Calculated properties

compound & symmetry & case & theory & result \\
\hline
ordered Cd$_{0.5}$Hg$_{0.5}$S & I$\bar{4}$2d, No. 122 & neutral interstitial Cu, 32 atoms per supercell & DFT-HSE06 & theoretical widest band gap in the vicinity of the Fermi level 1.304 eV; theoretical E$_{gap}$ (HOMO-LUMO) 0.000 eV \\
Ti$_3$N (10$\bar{1}$0) & R$\bar{3}$c, No. 167 & 7.3 Å thick layer & PET-MAD-S 1.6 (machine-learned potential) & surface energy per unit area 2.62 J m⁻² \\